Simulation summary

crystal & symmetry & theory & result \\
\hline
CaIrSi & Pnma & r²SCAN & nearest neighbours (Ir–Si) 2.43 Å; nearest neighbours (Ca–Si) 2.95 Å \\
CaPbAc$_2$O$_6$ & P2$_1$/c & r²SCAN & formation energy -2.83 eV/atom \\
Ta13Nb3 & Amm2 & r²SCAN & states at Fermi level with spin-orbit coupling 1.29 per eV per atom; cohesive energy with spin-orbit coupling 7.30 eV/atom \\
SnSiO3 & R-3 & r2SCAN+rVV10 & bulk modulus 54 GPa \\
dinickel silicide & P$\bar{6}$2m & r²SCAN & absorption of a small sphere in water (400 to 700 nm) 19 μm²/μm³; absorption of a small sphere in water (700 to 1350 nm) 5.3 μm²/μm³ \\
Ta4Fe5Zn & P4/mmm & r²SCAN & states at the Fermi level per eV per atom of its element (Ta 5d) 0.42; states at the Fermi level per eV per atom of its element (Fe 3d) 0.50; states at the Fermi level per eV per atom of its element (Zn 3d) 0.013 \\
LaAu10Zn2 & Fmmm & r²SCAN & mean Bader charge (La) 1.81 e; mean Bader charge (Au) -0.30 e; mean Bader charge (Zn) 0.60 e \\
Pd2Bi3 & R-3c & r2SCAN+rVV10 & resistivity times mean free path along worst axis 17.0 ×10⁻¹⁶ Ω m² \\